Hf3Ga2 [P4/mbm], ε_biax = +3% in the (001) plane | PBEsol | volume 19 Å³ per atom